DFT results

| formula | space group | method | remark | net magnetic moment μ [μB per atom] |
|---|---|---|---|---|
| rammelsbergite (NiAs2) | Pnnm | DFT-PBE | - | 0.00 |
| LiPtAl2 | Fm-3m | DFT-PBE | - | 0.00 |
| Li₂SeO₄ | Fddd | r²SCAN+D4 | - | 0.00 |
| CsSiN₂H | C2/c | DFT-r2SCAN | - | 0.00 |
| CsCl-type TlI | Pm3̄m | r²SCAN+rVV10 | - | 0.00 |
| CaFeIrSi₂ | I4̄m2 | DFT-r2SCAN | - | 0.00 |
| TbZrNi₂Bi₂ | P4̄m2 | DFT-r2SCAN | 4f moments left out | 0.00 |
| La₂MgO₄ | I4/mmm | DFT-r2SCAN | - | 0.00 |
| BaSrHgTe₃ | Pnma | r²SCAN+rVV10 | - | 0.00 |
| BiHg₂F₇ | Cc | DFT-r2SCAN | - | 0.00 |
| CuBeBr₃ | P222₁ | r²SCAN+rVV10 | - | 0.00 |
| beta-ZrNiH | Cmcm | DFT-r2SCAN | - | 0.00 |
| Ba₃SnO | Imma | r²SCAN+rVV10 | - | 0.00 |
| YbHCl | P4/nmm | DFT-r2SCAN | - | 0.00 |
| NaYTiO₄ | Pnma | DFT-r2SCAN | - | 0.00 |
| rock-salt ZnS | - | DFT-r2SCAN | - | 0.00 |
| Co₄SiP | Pmn2₁ | DFT-r2SCAN | the magnetic order is undecided | 0.50 |
| CaTe | P6₃/mmc | r²SCAN+rVV10 | - | 0.00 |
| SrCuScTe₃ | Cmcm | r²SCAN+rVV10 | - | 0.00 |
| LaIr₂B₂ | Fddd | DFT-PBE | - | 0.00 |
| Li3VO4 | Pnma | DFT-r2SCAN | - | 0.00 |
| NiCuP | F4̄3m | DFT-r2SCAN | - | 0.00 |
| beta-KSiH₃ | - | DFT-r2SCAN | - | 0.00 |
| ThCoGe₂ | Cmcm | DFT-PBEsol | - | 0.00 |
| ZrCu2P2 | P-3m1 | r²SCAN+rVV10 | - | 0.00 |
| KCuO | I4/mmm | r²SCAN+rVV10 | - | 0.00 |
| IrAsSe | P2₁3 | r²SCAN+rVV10 | - | 0.00 |
| Rb26Si6O25 | P-3 | DFT-r2SCAN | - | 0.00 |
| Ni₃ZnC | Pm3̄m | r²SCAN+rVV10 | - | 0.00 |
| Gd₂Mg₂Ni₂Cd | Cmmm | DFT-r2SCAN | - | 0.00 |
| CaCeBi₂O₆ | Cm | DFT-r2SCAN | - | 0.00 |
| MgAl2S4 | Fd-3m | r²SCAN+rVV10 | - | 0.00 |